DFT results

reaction Mo(N(CH3)2)4* + H* → Mo(N(CH3)2)3* + HN(CH3)2* on Mo/Si-terminated tetragonal MoSi2(110); harmonic transition-state theory on optB88-vdW//rev-vdW-DF2 (remark: the same calculation in rev-vdW-DF2 missed its lab check on barriers; the saddle is only one stage's, and another may be higher; DFT didn't follow the whole path); log10 of the forward rate constant in s⁻¹ (200 °C, per site at unit coverages): -1.6; log10 of the forward rate constant in s⁻¹ (300 °C, per site at unit coverages): 1.0; log10 of the forward rate constant in s⁻¹ (400 °C, per site at unit coverages): 2.8; log10 of the backward rate constant in s⁻¹ (300 °C, per site at unit coverages): -7.3
GaS (P63/mmc), β-GaS-type structure, in tension along [0001], other stresses relaxed; r2SCAN+rVV10 (remark: the structure may change to another form before the highest stress); true tensile stress (at 4.4% tensile strain): 1.00 GPa; true tensile stress (at 5% tensile strain): 1.01 GPa; true tensile stress (at 5.6% tensile strain): 1.13 GPa; true tensile stress (at 6.2% tensile strain): 1.18 GPa; true tensile stress (at 6.7% tensile strain): 1.18 GPa; true tensile stress (at 7.5% tensile strain): 1.18 GPa
the aqueous cleavage of the Si-O bond of Si(OH)3-OSi(OSiH3)3 (a cluster model of SiO2) by HF with H3O⁺, 3 further explicit waters, etchant at 1 mol/L, its parts already together, associative path; ωB97M-V/C-PCM//B3LYP-D4 (remark: this method missed its lab check); Gibbs energy barrier at 25 °C (largest rise from the reactants or any minimum reached first): 70.2 kJ/mol; log10 of the Eyring rate per bond in s⁻¹ (25 °C, 1 mol/L of preassociated etchant): 0.5
pristine anatase TiO₂(001), etch step HF(g) → F (on 1 Ti) + H (on 1 O), with the surface's Ti-O parted (HF splitting its H-F bond, starting over Ti and O), 1.28 nm^2 surface supercell; r2SCAN+rVV10 (remark: the surface is metastable, as it has a lower form); zero-point correction to the reaction energy (from the separated reactants to the product): 0.11 eV
pristine Pt(111), ordered monolayer of the alkyne C20H38 (R-C≡CH → RCC* + ½ H2, R = octadecyl), packing density 4.28 molecules/nm², 2 per supercell; rev-vdW-DF2 (remark: this kind of calculation missed its lab check; such tilts were far too large; includes a rearrangement of the surface); mean tilt of the tails from the surface normal: 40 degrees
beta-Si3N4 (P63/m), C on N's site next to Ge on Si's site, in its lowest form at each charge; r2SCAN (remark: not checked against measurements); relaxation volume (charge +1, Fermi level at the valence band top): 5.3 Å³; relaxation volume (charge +1, Fermi level at the conduction band bottom): 7.6 Å³; slope of the formation energy with tensile biaxial strain in the (001) plane (charge +1, Fermi level at the valence band top): -324 meV/%; slope of the formation energy with tensile strain under uniaxial stress along [100] (charge +1, Fermi level at the valence band top, minimum over orientations): -100 meV/%; slope of the formation energy with tensile strain under uniaxial stress along [100] (charge +1, Fermi level at the valence band top, maximum over orientations): -83 meV/%
a-InGaO (In:Ga = 2:1), Ga atom (bonded to 5 O; 3.97 Å from the defect) at interstitial H (charge +1; as a hydroxyl; nearest metals In at 2.3 Å, In at 2.5 Å, In at 2.8 Å, In at 2.8 Å and In at 2.8 Å); LAK on r2SCAN geometries (remark: such values missed their lab check; a learned potential made the glass); quadrupole coupling C_Q of ⁷¹Ga: -16.0 MHz
In_Ir in a-Ir₄₅Ta₅₅, site average; r2SCAN (remark: not checked against measurements; a learned potential made the glass; only 2 sites gave a value; sites were chosen for an easy hop of the host's atom); binding energy to a neighbouring Ir vacancy (positive if they attract): -0.03 eV
amorphous Ga-Zn oxide (Ga:Zn = 1:1), O atom (neighbours Ga at 1.84 Å (which has 4 O), Ga at 1.89 Å (4 O), Zn at 2.03 Å (4 O)), defect-free, quenched sample 8; HSE06 ΔSCF on r2SCAN geometries (remark: not checked against measurements; a learned potential made the glass); core-level O 1s binding-energy shift (relative to its element's mean in the defect-free film): 0.30 eV
HZO (No. 7), (Al_Zr + W_Hf) complex, polar orthorhombic phase, Hf and Zr in alternate (001) planes, charge -3, spin 1, about C1 symmetry, nucleus: W with 6 O at 2.09 to 2.26 Å and 1 Zr at 2.77 Å, part of the defect and with the most spin; HSE06 (remark: transition-metal guests' couplings missed their lab check; much of the isotropic part may be the PAW potential's error; the PAW potential made test molecules' isotropic parts too large; the orbital term is left out, and may be large; the isotropic part lacks core polarization; in a test radical the isotropic part was over 25% off the all-electron value); isotropic ¹⁸³W hyperfine coupling a: -174 MHz
amorphous mixed oxide of indium, gallium and zinc in the atomic proportions 1:3:6, Zn atom (bonded to 4 O; 3.52 Å from the defect) at an O vacancy holding one H (charge +1; as H on metal; the missing O was bonded to 1 Ga and 3 Zn; nearest metals Zn at 1.7 Å, Zn at 2.1 Å, Ga at 2.7 Å, Zn at 2.7 Å and Ga at 3.5 Å); r2SCAN (remark: such values missed their lab check; a learned potential made the glass); quadrupole coupling C_Q of ⁶⁷Zn: 19.9 MHz; field-gradient asymmetry η: 0.79
non-crystalline InGaZnO₄ formed by cooling at 3 kelvin per picosecond, O atom (bonded to 1 In, 1 Ga and 1 Zn; 3.14 Å from the defect) at an O vacancy (charge +2; the missing O was bonded to 3 Ga; nearest metals Ga at 1.6 Å, Ga at 2.1 Å, Ga at 2.7 Å, Ga at 2.7 Å and In at 3.2 Å); r2SCAN (remark: such values missed their lab check; a learned potential made the glass; includes a lasting rearrangement of the glass); quadrupole coupling C_Q of ¹⁷O: 5.45 MHz; field-gradient asymmetry η: 0.24